Computed values

r2SCAN+rVV10 gives SnSc4Te7 (space group P-3m1) a lowest optical phonon frequency at Γ (imaginary shown as negative) of 15.60 cm^-1. GGA-PBEsol gives GaInZn4O7 (space group P6_3/mmc) (uniaxial strain ∥ [1-100]: +3%, transverse dimensions constant) a lowest optical phonon frequency at Γ (imaginary shown as negative) of 25.88 cm^-1. r²SCAN predicts that BaMgCu2P2 (space group P-3m1) (-0.5% biaxial strain in the (11-20) plane) has a lowest optical phonon frequency at Γ (imaginary shown as negative) of 80.34 cm^-1. r²SCAN predicts that Al2In2NP3 (space group Pmm2) (-1.5% [010] uniaxial strain) has a lowest optical phonon frequency at Γ (imaginary shown as negative) of 69.05 cm^-1.